Calculated properties

low-density non-crystalline InGaZnO4 (mass density 5.53 g/cm³), In atom (bonded to 4 O; 3.54 Å from the defect) at an O vacancy (charge 0; the missing O was bonded to 1 In, 1 Ga and 2 Zn; nearest metals Ga at 1.6 Å, Zn at 1.8 Å, In at 2.2 Å, Zn at 2.6 Å and Ga at 3.5 Å) by HSE06 on r2SCAN geometries (remark: such values missed their lab check, which had only other elements; a learned potential made the glass) -> quadrupole coupling C_Q of ¹¹⁵In -193 MHz